r2SCAN+rVV10 gives a gain peak (mostly the O-H stretch of weakly hydrogen-bonded OH bonded to Si; the higher in wavenumber of 2 such) in the infrared difference spectrum (after less before, reacting groups only, field normal to the surface, 20 cm-1 line width) of the step O-MoOCl3* + H2O → O-MoOCl2(OH)* + HCl (earlier: MoOCl4 binds at O-H and loses Cl as HCl) on α-cristobalite SiO2(101) surface with 4.9 single silanol groups per nm² (supercell cross-section 1.6 nm²) (remark: not checked against measurements; the product may have lower forms) a gain in integrated IR intensity per cell, taken as that of one line of matching height of 21 km/mol.
r2SCAN+rVV10 predicts that a gain peak (mostly the scissor of CH2 bonded to Al and C) in the infrared difference spectrum (after less before, reacting groups only, field normal to the surface, 20 cm-1 line width) of the step O-H* + AlEt3 → O-AlEt2* + C2H6 on hydroxylated monoclinic HfO2(-111), with 2.3 terminal OH and 2.3 bridging OH per nm² (1.3 nm² cell) (remark: not checked against measurements; the product may have lower forms) has a gain in integrated IR intensity per cell, taken as that of one line of matching height of 4.7 km/mol.
r2SCAN+rVV10 predicts that a gain peak (mostly the antisymmetric deformation of CH3 bonded to N; the higher in wavenumber of 2 such) in the infrared difference spectrum (after less before, reacting groups only, field normal to the surface, 20 cm-1 line width) of the step Ti(NMe2)4 → Ti(NMe2)3* + NMe2* on Ru(0001) surface with a (2×2) overlayer of O in hcp hollows at 0.25 ML coverage (supercell cross-section 1.0 nm²) (remark: not checked against measurements; the product may have lower forms) has a gain in integrated IR intensity per cell, taken as that of one line of matching height of 2.9 km/mol.
r2SCAN+rVV10 gives a gain peak (mostly the umbrella of CH3 bonded to Si) in the infrared difference spectrum (after less before, reacting groups only, field normal to the surface, 20 cm-1 line width) of the step N-H* + SiMe3(NMe2) → N-SiMe3* + HNMe2 on GaN(10-10) slab with a single H adsorbed on every top-layer N and a single NH2 on every top-layer Ga (supercell cross-section 1.0 nm²) (remark: not checked against measurements; the product may have lower forms) a gain in integrated IR intensity per cell, taken as that of one line of matching height of 16 km/mol.
r2SCAN+rVV10 predicts that a gain peak (mostly the C-H stretch of CH3 bonded to N; the lower in wavenumber of 2 such) in the infrared difference spectrum (after less before, reacting groups only, field normal to the surface, 20 cm-1 line width) of the step SiMe3(NMe2) → SiMe3* + NMe2* on Mo(110) with a (2×1) half-layer of O in threefold hollows (supercell cross-section 1.1 nm²) (remark: not checked against measurements; the product may have lower forms) has a gain in integrated IR intensity per cell, taken as that of one line of matching height of 4.5 km/mol.
r2SCAN+rVV10 predicts that a gain peak (mostly the O-H stretch of OH bonded to Ge) in the infrared difference spectrum (after less before, reacting groups only, field normal to the surface, 20 cm-1 line width) of the step H2O(g) → OH* + H* (at the two atoms of one dimer (bare Ge and bare Ge)) on (001) face of silicon (2×1 structure, rest of the surface covered with H) (supercell cross-section 2.4 nm²) (remark: not checked against measurements; the product may have lower forms) has a gain in integrated IR intensity per cell, taken as that of one line of matching height of 16 km/mol.
r2SCAN+rVV10 gives a gain peak (mostly the antisymmetric deformation of CH3 bonded to N; the lower in wavenumber of 2 such) in the infrared difference spectrum (after less before, reacting groups only, field normal to the surface, 20 cm-1 line width) of the step Ti(NMe2)4 → Ti(NMe2)3* + NMe2* on clean Ir(111) surface (supercell cross-section 1.0 nm²) (remark: not checked against measurements; the product may have lower forms) a gain in integrated IR intensity per cell, taken as that of one line of matching height of 3.2 km/mol.
r2SCAN+rVV10 predicts that a gain peak (mostly the rock of CH3 bonded to N; the 2nd highest in wavenumber of 3 such) in the infrared difference spectrum (after less before, reacting groups only, field normal to the surface, 20 cm-1 line width) of the step Ge-H* + Hf(NMe2)4 → Ge-Hf(NMe2)3* + HNMe2 on Ge(100)-(2×1), with one H on each dimer atom (1.3 nm² cell) (remark: not checked against measurements; the product may have lower forms) has a gain in integrated IR intensity per cell, taken as that of one line of matching height of 5.2 km/mol.
r2SCAN+rVV10 gives a gain peak (mostly the antisymmetric deformation of CH3 bonded to Si) in the infrared difference spectrum (after less before, reacting groups only, field normal to the surface, 20 cm-1 line width) of the step N-H* + SiMe3(NMe2) → N-SiMe3* + HNMe2 on amorphous Si3N4 with 4.3 NH2/nm² and 4.3 NH/nm² (supercell cross-section 1.2 nm²) (remark: not checked against measurements; one small patch, and a learned potential made the glass; the product may have lower forms) a gain in integrated IR intensity per cell, taken as that of one line of matching height of 3.5 km/mol.
r2SCAN+rVV10 predicts that a gain peak (mostly the antisymmetric deformation of CH3 bonded to C) in the infrared difference spectrum (after less before, reacting groups only, field normal to the surface, 20 cm-1 line width) of the step EtSH → SEt* + H* (EtSH dissociates at a bond to H) on clean Cu(111) surface (supercell cross-section 0.9 nm²) (remark: not checked against measurements; the product may have lower forms) has a gain in integrated IR intensity per cell, taken as that of one line of matching height of 6.1 km/mol.
r2SCAN+rVV10 gives a gain peak (mostly the rock of CH3 bonded to N; the 2nd highest in wavenumber of 3 such) in the infrared difference spectrum (after less before, reacting groups only, field normal to the surface, 20 cm-1 line width) of the step Hf(NMe2)4 → Hf(NMe2)3* + NMe2* on bare AlN(10-10) (0.9 nm² cell) (remark: not checked against measurements; the product may have lower forms) a gain in integrated IR intensity per cell, taken as that of one line of matching height of 2.4 km/mol.
r2SCAN+rVV10 gives a gain peak (mostly the S-H stretch of weakly hydrogen-bonded SH bonded to three Zn) in the infrared difference spectrum (after less before, reacting groups only, field normal to the surface, 20 cm-1 line width) of the step S-H* + HfCl4 → S-HfCl3* + HCl on zinc-blende ZnS(110) with 1 ML of H2S (one per surface Zn), one-third dissociated into SH and H (supercell cross-section 1.2 nm²) (remark: not checked against measurements; the product may have lower forms) a gain in integrated IR intensity per cell, taken as that of one line of matching height of 18 km/mol.